According to PBEsol, BaMgO2 (space group P4/nmm) has a volume per atom of 14.9 Å3/atom.
At the optPBE-vdW level, TiPdGeSi (space group #31) shows an electronic density of states near the Fermi level (within about 0.2 eV) of 0.501 states/eV per atom.